DFT (r2SCAN) gives Zr_Ca (20-fold site) in Ca3Pd2Au7 in C2/m, #12 (1-in-9 replacement) a mean density of states in a window of roughly ±0.4 eV centred on EF of 0.443 states/eV per atom.
MACE-MPA-0 (machine-learned potential) predicts that Mg4As7P in P1, #1 has a ΔHf of -0.29 eV atom⁻¹.
DFT (r2SCAN) gives lead diselenide (PbSe2) in Pa-3, #205 a ΔHf of -0.40 eV atom⁻¹.
BEEF-vdW predicts that the (001) surface of La2WN4 in Fddd (6.6 Å film) has a conduction band minimum below the vacuum level of 3.78 eV.